Computed values

When V_O–F complex near the a-Al2O3/a-SiO2 interface (1.7 Å into the amorphous SiO2 from interface 1) is calculated with r2SCAN (remark: one site in one model; shallow levels aren't counted; includes a wider rearrangement of the stack), the stable charge with the Fermi level at the VBM of amorphous Al2O3 is 1 e and the stable charge with the Fermi level at the CBM of amorphous Al2O3 is -1 e.